Calculated properties

orthorhombic perovskite PbZrO3 (space group Pbam, No. 55), scandium at the zirconium position (Sc_Zr) by DD-RSH-CAM (remark: this charge state isn't settled) -> r_min(Sc–O), charge state q = +3 2.03 Å, off-centre displacement of the Sc atom at charge +3 0.07 Å, r_min(Sc–O), charge state q = -1 2.02 Å, off-centre displacement of the Sc atom at charge -1 0.03 Å
detachment of the CCHCHCHCH ring from Ru(cyclo[CCHCHCHCH])(C2H5)(CO)2* on Ru(10-11), with the ring and Ru(C2H5)(CO)2 both remaining adsorbed by harmonic transition-state theory on optB88-vdW//rev-vdW-DF2 (remark: the same calculation in rev-vdW-DF2 missed its lab check on barriers) -> log10 of the reverse rate constant in s⁻¹ at 300 °C, per site at unit coverages 7.6
a-In–Ga–Zn–O with cation ratio In:Ga:Zn = 1:1:2, O atom (bonded to 1 In and 2 Zn; 3.54 Å from the defect) at interstitial H (charge -1; as a hydroxyl; nearest metals Ga at 2.3 Å, Zn at 2.5 Å, Ga at 2.5 Å, Ga at 2.8 Å and Zn at 3.0 Å) by DFT-r2SCAN (remark: such values missed their lab check; a learned potential made the glass; metals trap two of the electrons, and in HSE06 such forms are almost never as stable as charge +1; includes a lasting rearrangement of the glass) -> nuclear quadrupole coupling constant C_Q of ¹⁷O 4.14 MHz, asymmetry parameter of the nuclear quadrupole interaction 0.69
a free-standing (111) film of 6 cation layers cut from polar orthorhombic (Pca21) HfO2, polar axis c, with 1 × (OH⁻ added on the positive face and H⁺ added on the negative face), doped with 1 La for Hf and 1 interstitial H per 45 Å² cell, dopants in the outermost cation layer at the polarization's negative face by LDA on r²SCAN+rVV10 geometries (remark: not checked against measurements; sensitive to the arrangement of H) -> change in the vacuum level difference across the slab relative to the undoped slab (positively polarised face minus negatively polarised face) 0.93 eV
amorphous indium zinc oxide with an atomic In:Zn ratio of 1:1, O atom (bonded to 2 In and 2 Zn; 3.84 Å from the defect) (the lower in coupling of 2 such) at an O vacancy holding two H (charge +2; as one H on metal and a hydroxyl; the missing O was bonded to 3 In; nearest metals In at 1.9 Å, In at 2.3 Å, In at 2.7 Å, Zn at 3.3 Å and Zn at 3.4 Å) by HSE06 on r²SCAN geometries (remark: such values missed their lab check; a learned potential made the glass; includes a lasting rearrangement of the glass) -> nuclear quadrupole coupling constant C_Q of ¹⁷O -1.46 MHz
the reaction TiCpCl3* → TiCl3* + (Cp)* on Al-terminated γ-TiAl(110) precovered with 3.7 CH3CH(CH2)CH3 per nm², 1.37 nm² cell by harmonic transition-state theory on RPBE//rev-vdW-DF2 (remark: the surface itself rearranges; the layer rearranges into a higher form than its reference, and a lower one may exist; may include a further rebuilding of the surface; no saddle, and the path may rise further; may be too fast, as any rise to the separated fragments isn't counted) -> log10 of the reactive sticking probability at 300 °C, assuming no blocking by the layer -40.8
β-Si3N4, defect pair of oxygen at the nitrogen position and an oxygen interstitial (O_N–O_i), N site with 3 Si ligands, mean bond length 1.73 Å, net spin moment 1 μB when the charge is 0 and 0 μB when it is -1 by DFT-HSE06 (remark: from an extrapolated curve; such barriers missed their lab check, and real ones can be far lower) -> nonradiative electron capture barrier in the Marcus approximation, charge state 0 before capture 1.59 eV, E_b,p (classical, CC diagram, q = -1 before capture) 0.01 eV, Marcus-theory energy barrier to hole capture, initial charge -1 0.00 eV
(101)-oriented alpha-cristobalite SiO2 with 4.9 Q3 Si-OH surface sites per nm², band of the Si-O stretch of O bonded to Si and Ta (mixed with the motion of the slab's own bonds; one mode per cell) at the reacting site before the step Ta-O-H* + HfCl4 → Ta-O-HfCl3* + HCl (earlier: TaCl5 binds at O-H and loses Cl as HCl, then H2O replaces the grafted group's Cl with OH, releasing HCl (four times)), A_cell = 1.6 nm² by DFT-PBEsol (remark: not checked against measurements; rough, from few k-points) -> IR intensity per cell summed over both in-plane directions 150 km/mol
Rh(EtCp)(chd) adsorbed on Rh(100), chd: 1,3-cyclohexadiene by r²SCAN+rVV10//rev-vdW-DF2 (remark: the same calculation in rev-vdW-DF2 missed its lab check) -> adsorption energy E_ads (negative = bound) -2.33 eV, ΔE_f (vs. Rh(s), CH4(g), H2(g)) 13.06 eV
reaction Pt(CH3)2(cod)* + O* → Pt(cyclo[CH2CH2CHCHCH2CHCHCH])(CH3)2* + OH* on Pt(111), cod: 1,5-cyclooctadiene by harmonic transition-state theory on optB88-vdW//rev-vdW-DF2 (remark: the same calculation in rev-vdW-DF2 missed its lab check on barriers; an adsorbate's ring lies on the surface, and has nearly left its metal) -> log10 of the reverse rate constant in s⁻¹ at 300 °C, per site at unit coverages 1.7
a-In–Ga–Zn–O with cation ratio In:Ga:Zn = 4:1:1, O atom (bonded to 4 In; 3.32 Å from the defect) at interstitial H (charge -1; as a hydroxyl; nearest metals In at 2.6 Å, In at 2.6 Å, In at 2.7 Å, Ga at 3.1 Å and In at 3.1 Å) by DFT-r2SCAN (remark: such values missed their lab check; a learned potential made the glass; metals trap two of the electrons, and in HSE06 such forms are almost never as stable as charge +1; includes a lasting rearrangement of the glass) -> nuclear quadrupole coupling constant C_Q of ¹⁷O -1.98 MHz, asymmetry parameter of the nuclear quadrupole interaction 0.83
luzonite-type Ga3AlAs4, nickel interstitial (Ni_i), ordered phase of the alloy by r²SCAN with HSE06 band edges (remark: a lower state may be missing) -> zero-phonon energy for electron capture at a centre of charge +1 1.30 eV, reorganisation energy λ for electron capture by a centre of charge +1 0.14 eV, mean energy of the phonons coupled to electron capture by a center of charge +1 26 meV, lower bound on the HR factor for electron capture at charge +1 5.3, classical barrier for nonradiative electron capture in the +1 charge state 2.40 eV, 300 K emission peak width (FWHM) for capture of a CBM electron by the +1 charge state 0.21 eV
HfS2 (space group P-3m1, No. 164), 1T, tension along [2-1-10], other stresses relaxed by optB88-vdW -> tensile stress (true) at 1% extension 1.30 GPa, tensile stress (true) at 2.5% extension 3.14 GPa, tensile stress (true) at 5% extension 5.87 GPa, tensile stress (true) at 7.5% extension 8.33 GPa, tensile stress (true) at 10% extension 10.5 GPa, tensile stress (true) at 12.5% extension 12.4 GPa
amorphous In-Ga-Zn oxide (In:Ga:Zn = 3:1:2), In atom (bonded to 6 O; 3.49 Å from the defect) at an O vacancy with one H 3.6 Å away (charge -1; as H on metal; the missing O was bonded to 3 In and 1 Ga; the metals nearest to the vacant site are Zn at 1.5 Å, Ga at 1.6 Å, In at 2.5 Å, Zn at 2.8 Å and Zn at 3.5 Å) by DFT-r2SCAN (remark: not checked against measurements; a learned potential made the glass; it may ionize in a larger cell; metals trap two of the electrons, and in HSE06 such forms are almost never as stable as charge +1; without the cell's charged background, about 0.2 eV higher per unit of positive charge; with the core hole its sign may differ) -> In 1s XPS binding energy shift (initial-state approximation) referenced to the mean of all In sites in the defect-free film -0.41 eV, initial-state ΔBE(In 1s) vs. the same atom without the defect -0.41 eV
amorphous indium gallium oxide with an atomic In:Ga ratio of 1:5, O atom (bonded to 1 In and 2 Ga; 3.63 Å from the defect) at interstitial H (charge -1; as a hydroxyl; nearest metals Ga at 2.6 Å, In at 2.7 Å, Ga at 2.8 Å, Ga at 2.9 Å and Ga at 3.2 Å) by HSE06 on r²SCAN geometries (remark: such values missed their lab check; a learned potential made the glass; metals trap two of the electrons, and in HSE06 such forms are almost never as stable as charge +1; includes a lasting rearrangement of the glass) -> nuclear quadrupole coupling constant C_Q of ¹⁷O 5.83 MHz
germanium (100) surface in the 2×1 reconstruction with one hydrogen atom bonded to each dimer atom, surface Ge atom (bonded to H and 2 Ge, and to Ga of the adsorbate; 0.2 Å above the adsorbate-free surface's top heavy atom) beside reacted GaMe3 (split into C2H6Ga (on Ge) and CH3 (on Ge)), adsorbed at a surface density of 0.78 × 10¹⁴ per cm² by r²SCAN on r²SCAN+rVV10 geometries (remark: other products may be lower) -> Bader charge on Ge in the ground state 0.14 e, q_Bader(Ge) with the core hole (hole charge included) -0.09 e
HfSiO4 (space group I41/amd, No. 141), defect pair of aluminum at the silicon position and aluminum at the silicon position (Al_Si–Al_Si), charge -1, spin 1/2, about Cs symmetry, nucleus: O with 1 Si at 1.63 Å and 2 Hf at 2.11 to 2.30 Å, 2.79 Å from the atom with the most spin, mean of 2 alike by PBEsol on HSE06 geometries (remark: this charge is never the stable one) -> ¹⁷O hyperfine coupling (A_xx + A_yy + A_zz)/3 -2.34 MHz, axial component of the ¹⁷O hyperfine tensor, (A∥ − A_iso)/2 -5.82 MHz, electric quadrupole interaction constant eQV_zz/h of O-17 2.34 MHz, Voronoi spin population of the atom 0.035 electrons
added boron atom in amorphous WN, one supercell, at the highest saddle point of the lowest-barrier percolating path, neighbors N 1.43, W 2.11, W 2.43, W 2.55, W 2.59, W 2.69 Å, no zero-point energy by PBEsol on rescaled r²SCAN geometries (remark: not checked against measurements; one hop may have a higher saddle; an unconverged hop may be higher; for H in metallic glasses such barriers are mostly above the measured ones; a learned potential made the glass) -> E_a for permeation per atom, referenced to α-rhombohedral B 1.74 eV
amorphous gallium zinc oxide with an atomic Ga:Zn ratio of 1:1, O atom (bonded to 2 Ga and 2 Zn; 3.47 Å from the defect) at interstitial H (charge -1; as H on metal; nearest metals Zn at 1.7 Å, Zn at 1.7 Å, Ga at 3.1 Å, Ga at 3.2 Å and Ga at 3.4 Å) by LAK on r²SCAN geometries (remark: such values missed their lab check; a learned potential made the glass; usually not the lowest form at this charge) -> nuclear quadrupole coupling constant C_Q of ¹⁷O -3.24 MHz
reaction 13 Al(CH3CH(CH2)CH3)3(g) + 2 IrF6(g) → Ir2Al9(s) + 4 AlF3(g) + 39 CH3C(CH2)CH3(g) + 39/2 H2(g) by r²SCAN+rVV10//rev-vdW-DF2 (remark: this method missed its lab check, putting depositions too far uphill) -> ΔE_elec of reaction -2.45 eV, reaction Gibbs energy at 200 °C with all gaseous species at partial pressures of 1 bar -41.57 eV, reaction Gibbs energy at 300 °C with all gaseous species at partial pressures of 1 bar -48.53 eV, reaction Gibbs energy at 400 °C with all gaseous species at partial pressures of 1 bar -55.51 eV
tetragonal rutile SnO2, defect pair of aluminum at the tin position and fluorine at the oxygen position (Al_Sn–F_O), charge +1, spin 1/2, about Cs symmetry, nucleus: Sn with 6 O at 2.03 to 2.24 Å, 2.24 Å from the atom with the most spin by PBEsol on HSE06 geometries -> Voronoi spin population of the atom -0.006 electrons
HfZrO4 (space group Pc), N on O's site next to Ta on Hf's site, polar orthorhombic phase, Hf and Zr in alternate (001) planes, charge +1, spin 1/2, on the O site with 2 Hf and 1 Zr at a mean 2.11 Å, about C1 symmetry, nucleus: O with 1 Ta at 2.07 Å, 1 Hf at 2.08 Å and 1 Zr at 2.20 Å, 2.64 Å from the atom with the most spin by DFT-HSE06 (remark: this charge is never the stable one) -> local p-channel spin population (PAW-sphere projection) 0.031 electrons
HfO2/Si(001) stack, Si atom (bonded to 1 H at 1.51 Å, 1 O at 1.67 Å and 2 Si at 2.34 to 2.37 Å; bonded to the added H; 0.5 Å into the Si from the interface) at an O vacancy with added 2 H (charge 0; at the interface) in a stack by PBEsol ΔSCF on HSE06 geometries (remark: atoms' shifts narrowly missed their lab check; one small model of the interface; the frozen core made Si's shifts 12% too large in test molecules) -> ΔBE(Si 2p) vs. the interior mean of defect-free Si 1.06 eV, initial-state term of the Si 2p XPS chemical shift, measured from the mean peak position within the Si layer of the defect-free model 0.67 eV, final-state contribution to the Si 2p core-level shift relative to the mean line inside defect-free Si 0.39 eV
beta-Ga2O3 (space group C2/m, No. 12), defect pair of fluorine at the oxygen position and lithium at the gallium position (F_O–Li_Ga), charge state -1, O site with 3 Ga neighbours at 1.84–1.94 Å and Ga site with 4 O neighbours at 1.84–1.87 Å by DFT-r2SCAN -> average Bader charge of 2 O atoms 2.3 Å from the defect center -1.32 e, Bader charge of one O atom 2.5 Å from the defect center -1.32 e, average Bader charge of 2 Ga atoms 2.7 Å from the defect center 2.01 e, average Bader charge of 2 O atoms 3.1 Å from the defect center -1.29 e, average Bader charge of 2 Ga atoms 3.1 Å from the defect center 1.90 e, average Bader charge of 2 O atoms 3.2 Å from the defect center -1.30 e
MoOCl3* → MoCl3* + O* on Mo(110) with 10.7 × 10¹⁴ O atoms/cm² present beforehand, lateral cell area: 1.12 nm² by harmonic transition-state theory on rev-vdW-DF2 (remark: this method missed its lab check on clean surfaces' barriers; the layer has a lower arrangement that the search missed; the barrier may be far too high, as the path may not begin at the reactant's lowest pose; the layer rearranges into a higher form than its reference, and a lower one may exist; only an estimate, as no saddle converged; may be too fast, as any rise to the separated fragments isn't counted) -> log10 of the reactive sticking probability at 300 °C, assuming no blocking by the layer 0.0
V-substituted SiGe (F-43m, 1.56% V occupancy on the Si site, 3.7×10²⁰ cm⁻³), atomically ordered alloy, neutral dopants on a regular lattice, r2SCAN cell of the dopant-free crystal, SOC off by LAK on r²SCAN geometries (remark: not checked against measurements) -> band center of the minority-spin V d impurity band in the conduction band relative to E_VBM 2.22 eV, onset of the minority-spin V d-derived conduction-band states above the VBM 1.89 eV, top of the spin-minority V d states lying in the conduction band relative to the valence band maximum 2.53 eV, occupancy f of the V-d level in the CB (minority spin) 0.0 %, share on V of the minority-spin V d level in the conduction band 33 %
added boron atom in amorphous Ti35Si22N43, in one cell, at the most stable site, with nearby atoms Si 1.96, Si 1.99, Si 2.01, Si 2.28, Ti 2.45, Ti 2.73, Ti 2.78 Å away, without zero-point energy by DFT-r2SCAN (remark: not checked against measurements; a learned potential made the glass) -> lowest-energy-site solution energy per atom vs. α-rhombohedral B -0.68 eV
Al3Sc (space group Pm-3m), randomly placed W atoms on Al sites, 2.9 per 100 lattice sites, or 4% of the Al sites by LDA on PBEsol geometries -> N(E_F) 0.37 states/(eV atom)
gas-phase protonolysis TS for Ga(CH3O)(CH3)2 + CH3OH → Ga(CH3O)2(CH3) + CH4, singlet PES by ωB97X-D3(BJ) -> length of the forming H–C bond 1.42 Å, Mayer bond order of the developing hydrogen–carbon bond 0.45
iridium interstitial in amorphous Ta3N5, most stable site in each amorphous cell, cell-averaged by r²SCAN+rVV10 on r²SCAN geometries (remark: not checked against measurements; a learned potential made the glass; charge or spin leaves the guest in some cells; a charge between them is left out, as it didn't stay on the guest) -> (+/−) defect level above the top of the valence band 1.35 eV
gaseous RhF2Cl, name: chlorodifluororhodium by binary-encounter-Bethe (BEB) theory on G0W0 levels//ωB97X-D3(BJ) (remark: not checked against measurements) -> total electron impact ionisation cross-section at 12 eV 0.106 Å², total electron impact ionisation cross-section at 15 eV 0.937 Å², total electron impact ionisation cross-section at 20 eV 3.09 Å², total electron impact ionisation cross-section at 30 eV 6.38 Å², total electron impact ionisation cross-section at 50 eV 9.44 Å², total electron impact ionisation cross-section at 70 eV 10.4 Å²
hexagonal La2O3 (space group P-3m1), Y on La's site next to interstitial O, in its lowest form at each charge by DFT-HSE06 (remark: not checked against measurements) -> relaxation volume of the defect with charge +2, electron chemical potential at the VBM 16.1 Å^3, trace of the relaxation volume tensor for q = +2, E_F at the CBM 17.8 Å^3, dΔE_f/dε for (001) in-plane biaxial strain (positive in tension), q = +2, ε_F = 0 at the VBM -125 meV/%, rate of change of the formation energy with uniaxial-stress tensile strain along [100], q = +2, Fermi energy at the valence band edge, lowest value over orientations -38 meV/%, max. dE_f/dε over orientations (uniaxial stress ∥ [100], tensile ε > 0, q = +2, E_F = E_VBM) -13 meV/%